First-principles data

1. atomic fluorine adsorbed on the aluminum-terminated (110) surface of Al$_{3}$Ti, most favorable site, 1.4 F atoms nm⁻²: rev-vdW-DF2 max. host atom displacement 0.09 Å, host-lattice strain energy 0.09 eV